First-principles data

RPBE predicts that fluorite-type CoSi2 in Fm-3m (+2% biaxial strain in the (001) plane) has an electronic density of states near the Fermi level (within about 0.2 eV) of 0.376 states/eV per atom, a Fermi-surface average of v$_{F}$ of 6.908 10⁵ m/s, an elastic strain energy of 6.411 meV/atom and a mean in-plane stress σ$_{∥}$ (positive = tensile) of 3.875 GPa.
DFT-PBE gives rhombohedral Ta$_{3}$Mo$_{2}$N$_{5}$ in R$\bar{3}$m, rhombohedral (under 20 GPa) (remark: doubtful) an electronic density of states near the Fermi level (within about 0.2 eV) of 0.479 states/eV per atom.
DFT-PBEsol gives rhombohedral GaLi$_{2}$Sr in R$\bar{3}$m, rhombohedral an electronic density of states near the Fermi level (within about 0.2 eV) of 0.588 states/eV per atom and a Fermi-surface average of v$_{F}$ of 4.057 10⁵ m/s.
DFT-PBE predicts that tetragonal InNiCo$_{2}$ in I4/mmm, tetragonal has an electronic density of states near the Fermi level (within about 0.2 eV) of 1.346 states/eV per atom, a Fermi-surface average of v$_{F}$ of 2.223 10⁵ m/s, a spin polarization ratio near the Fermi energy of -73.99 % and a maximum site-projected spin moment of 1.532 Bohr magnetons.
PW91 gives orthorhombic FeB in Pnma, orthorhombic (without spin polarization) an electronic density of states near the Fermi level (within about 0.2 eV) of 1.201 states/eV per atom.
DFT-PBE gives tetragonal CuIrV$_{2}$Sc$_{2}$ in P4/mmm, tetragonal an electronic density of states near the Fermi level (within about 0.2 eV) of 0.821 states/eV per atom.
vdW-DF-C09 gives CsCl-type AgMg (under 4 GPa) an electronic density of states near the Fermi level (within about 0.2 eV) of 0.264 states/eV per atom and a Fermi-surface average of v$_{F}$ of 13.54 10⁵ m/s.
DFT-PBE gives rock-salt HfN an electronic density of states near the Fermi level (within about 0.2 eV) of 0.316 states/eV per atom and a Fermi-surface average of v$_{F}$ of 10.52 10⁵ m/s.
DFT (LDA) gives hexagonal ReSSe in P6$_{3}$mc, hexagonal an electronic density of states near the Fermi level (within about 0.2 eV) of 0.697 states/eV per atom.
DFT (LDA) gives AuCuNiSn in F-43m an electronic density of states near the Fermi level (within about 0.2 eV) of 0.469 states/eV per atom and a Fermi-surface average of v$_{F}$ of 7.009 10⁵ m/s.
SCAN predicts that tetragonal PdCoFe$_{2}$ in P4/mmm, tetragonal has an electronic density of states near the Fermi level (within about 0.2 eV) of 0.412 states/eV per atom, a Fermi-surface average of v$_{F}$ of 5.169 10⁵ m/s, a spin polarization ratio near the Fermi energy of -40.37 % and a maximum site-projected spin moment of 3.072 Bohr magnetons.
DFT-PBE predicts that cubic AlCu$_{2}$Ag in F$\bar{4}$3m, cubic has an electronic density of states near the Fermi level (within about 0.2 eV) of 0.272 states/eV per atom and a Fermi-surface average of v$_{F}$ of 12.37 10⁵ m/s.
DFT-PBE gives rhombohedral SnCd$_{2}$Ag$_{4}$Mg in R$\bar{3}$m, rhombohedral (-1.5% strain applied along the [0001] axis) an electronic density of states near the Fermi level (within about 0.2 eV) of 0.269 states/eV per atom, an elastic strain energy of 1.412 meV/atom and a uniaxial stress (tension positive) of -1.205 GPa.
DFT-PBE gives orthorhombic TiZrSiGe in Pmm2, orthorhombic an electronic density of states near the Fermi level (within about 0.2 eV) of 0.516 states/eV per atom.
DFT-PBEsol gives hexagonal GaZnTi$_{4}$C$_{2}$ in P$\bar{6}$m2, hexagonal an electronic density of states near the Fermi level (within about 0.2 eV) of 0.580 states/eV per atom.
PW91 predicts that orthorhombic SnInAg$_{5}$Sb in Pmm2, orthorhombic (+1.5% (001) biaxial strain) has an electronic density of states near the Fermi level (within about 0.2 eV) of 0.321 states/eV per atom, an elastic strain energy of 1.226 meV/atom and a mean in-plane stress σ$_{∥}$ (positive = tensile) of 0.761 GPa.
DFT-r2SCAN predicts that a 2D form of Cu$_{2}$SeTe has an electronic density of states near the Fermi level (within about 0.2 eV) of 0.530 states/eV per atom.
PBE+SOC predicts that LaNiLi in P-62m (-1.2% uniaxial strain along [0001]) has an electronic density of states near the Fermi level (within about 0.2 eV) of 0.625 states/eV per atom.
DFT-PBEsol predicts that orthorhombic ZnHg$_{3}$Te$_{4}$ in Cmmm, orthorhombic has an electronic density of states near the Fermi level (within about 0.2 eV) of 0.502 states/eV per atom.
DFT-r2SCAN predicts that tetragonal Si$_{2}$CGe in P$\bar{4}$m2, tetragonal has an electronic density of states near the Fermi level (within about 0.2 eV) of 0.119 states/eV per atom.
DFT-PBEsol predicts that cubic Zn$_{3}$Eu in Fm$\bar{3}$m, cubic (in the EuAu$_{3}$ lattice) (remark: doubtful) has an electronic density of states near the Fermi level (within about 0.2 eV) of 0.884 states/eV per atom and a spin polarization ratio near the Fermi energy of 57.48 %.
revPBE predicts that Cs2CuScBr6 in P4/mmm has an electronic density of states near the Fermi level (within about 0.2 eV) of 0.128 states/eV per atom.
rev-vdW-DF2 gives trigonal AlTaTiC in P$\bar{3}$m1, trigonal (-3% (0001) biaxial strain) an electronic density of states near the Fermi level (within about 0.2 eV) of 0.282 states/eV per atom.
revPBE gives hexagonal LuHf in P$\bar{6}$m2, hexagonal (in the HfZr lattice) an electronic density of states near the Fermi level (within about 0.2 eV) of 1.207 states/eV per atom and a Fermi-surface average of v$_{F}$ of 2.900 10⁵ m/s.
DFT-PBEsol gives orthorhombic Al$_{2}$W in Cmmm, orthorhombic an electronic density of states near the Fermi level (within about 0.2 eV) of 0.640 states/eV per atom.
DFT-PBE predicts that orthorhombic PbLaLiP$_{2}$ in Pmmm, orthorhombic (uniaxially strained by +1.5% along [100], zero transverse strain) has an electronic density of states near the Fermi level (within about 0.2 eV) of 0.304 states/eV per atom, an elastic strain energy of 1.660 meV/atom and a uniaxial stress (tension positive) of 1.605 GPa.
DFT-PBEsol gives tetragonal CoPtFe$_{6}$ in P4/mmm, tetragonal (+3% biaxial (110) strain at constant perpendicular cell length) an electronic density of states near the Fermi level (within about 0.2 eV) of 0.637 states/eV per atom, a spin polarization ratio near the Fermi energy of -47.26 %, a maximum site-projected spin moment of 2.763 Bohr magnetons and a mean in-plane stress σ$_{∥}$ (positive = tensile) of 12.01 GPa.
DFT-PBEsol gives SmO in Fm-3m an electronic density of states near the Fermi level (within about 0.2 eV) of 3.555 states/eV per atom, a Fermi-surface average of v$_{F}$ of 0.626 10⁵ m/s, a spin polarization ratio near the Fermi energy of 95.41 %, a Hill shear modulus of 75.37 GPa, a VRH-averaged elastic modulus E of 187.8 GPa and a second-order elastic constant C$_{11}$ of 266.4 GPa.
DFT-PBEsol gives a 2D form of WNbS$_{2}$Se$_{2}$ an electronic density of states near the Fermi level (within about 0.2 eV) of 0.551 states/eV per atom.
DFT-r2SCAN gives δ-NbN (under 5 GPa) (remark: doubtful) an electronic density of states near the Fermi level (within about 0.2 eV) of 0.449 states/eV per atom.
DFT-PBE gives Ba2TiTaO6 in P4/mmm (-2.25% biaxial strain in the (001) plane) an electronic density of states near the Fermi level (within about 0.2 eV) of 0.228 states/eV per atom, an elastic strain energy of 16.73 meV/atom and a mean in-plane stress σ$_{∥}$ (positive = tensile) of -8.958 GPa.
vdW-DF-cx predicts that cubic TiF in Fm$\bar{3}$m, cubic (under 10 GPa) has an electronic density of states near the Fermi level (within about 0.2 eV) of 1.005 states/eV per atom and a Fermi-surface average of v$_{F}$ of 4.369 10⁵ m/s.